Calculated properties

rev-vdW-DF2//r2SCAN+rVV10 predicts that the reaction O-H* + MoOCl4 → O-MoOCl3* + HCl on methylated a-SiO2 representing SiOCH, with surface densities of 2.8 nm⁻² for Si-CH3 and 1.4 nm⁻² for OH (A = 1.45 nm² per cell) (remark: r2SCAN+rVV10 missed its lab check on barriers; one patch of a glass that a learned potential made; the slab may have a lower form) has an E_TS − E_IS, with the adsorbed state as initial state (IS) of 0.66 eV and an energy of the transition state with respect to the separated reactants of 0.00 eV.
rev-vdW-DF2//r2SCAN+rVV10 predicts that the etch step (*Si)3SiH + Br2(g) → (*Si)3SiBr + HBr(g) (Br2 replacing H) on H-terminated Si(111) with one H per top-layer Si atom (surface area of 1.15 nm² per cell) (remark: r2SCAN+rVV10 missed its lab check on barriers; a lower path may exist; other bonds change too; the products lie above the transition state; the saddle covers only part of the step) has a forward activation barrier starting from the adsorbed reactant of 0.62 eV and an E_TS − E_separated reactants of 0.28 eV.